First-principles data

Within rMS-RPBEl, tantalum-site niobium (site 4 of 4) in a sheet of Ta4WSe10 (1 in 8) is found to have a vacuum work function of 5.23 eV.
Within hybrid DFT (HSE06), Ru5Rh (11-20) [P-6m2, #187] (8.1 Å film) is found to have a vacuum work function of 4.34 eV.
Within PBEsol+SOC, the (110) surface of Hf2CrIn [P4/mmm] (6.9 Å film) is found to have a vacuum work function of 4.42 eV.
Within DFT (r2SCAN), the (10-10) surface of ScNiSn [P-62m] (18.5 Å film) is found to have a vacuum work function of 3.72 eV.
Within hybrid DFT (HSE06), ZrNb4Mn5 (110) [P4/mmm, #123] (8.6 Å film) (remark: doubtful) is found to have a vacuum work function of 4.21 eV.
ScRhAs (10-10) [P-62m, #189] (22.7 Å film) was studied in hybrid DFT (HSE06), where its vacuum work function equals 3.54 eV.
The (100) surface of ZrTiAg [I4mm] (9.3 Å film) was studied in DFT (PBEsol), where its vacuum work function equals 3.55 eV.
Y2CuAl3 (11-20) [P3m1, #156] (4.4 Å film) was studied in BEEF-vdW, where its vacuum work function equals 3.73 eV.